Calculations on a Janus MoSSe monolayer (Se-Mo-S, S facing up) on a single WSe2 layer in AbA CbC registry (sites lettered from the bottom, anions in capitals, strained to a common lattice) with HSE06-D3(BJ) on r2SCAN+rVV10 geometries (remark: not checked against measurements; sensitive to the layer spacing, which this method didn't relax) yield an energy relative to AbA BaB stacking of 37.38 meV per unit cell.
With DFT (LDA), we obtain for a 60°-aligned WSe2 (bottom)/MoSe2 (top) heterobilayer with stacking order AbA-CbC (sites lettered from the bottom, anions in capitals, strained to a common lattice) (remark: not checked against measurements) an energy relative to AbA BaB stacking of 36.03 meV per unit cell, a d_int (distance between the layers' facing atomic planes) of 3.206 angstrom, a Δφ (electrostatic potential in vacuum, above minus below) of -41.5 mV, a frequency of the shearing vibration between rigid layers of 10.7 1/cm and a rigid-layer compressional mode frequency of 23.4 1/cm.
With r2SCAN+rVV10, we obtain for the WSe2/H-WSTe heterobilayer (AbA CbC stacking, Janus layer Te–W–S, all listed bottom to top) (sites lettered from the bottom, anions in capitals, strained to a common lattice) (remark: not checked against measurements) an energy relative to AbA BaB stacking of 33.83 meV per unit cell, a d_int (distance between the layers' facing atomic planes) of 3.635 angstrom, a Δφ (electrostatic potential in vacuum, above minus below) of -1360.4 mV, a frequency of the shearing vibration between rigid layers of 7.3 1/cm, a rigid-layer compressional mode frequency of 22.4 1/cm and an electron transfer from the bottom layer to the top layer of -3.64 ×10¹² cm⁻².
Calculations on a bilayer of WSSe (Se-W-S from the bottom) on WSSe (S-W-Se from the bottom) in AbA AcA stacking (sites lettered from the bottom, anions in capitals) with r2SCAN+rVV10 (remark: not checked against measurements) yield an energy relative to AbA BaB stacking of 68.14 meV per unit cell and a d_int (distance between the layers' facing atomic planes) of 3.857 angstrom.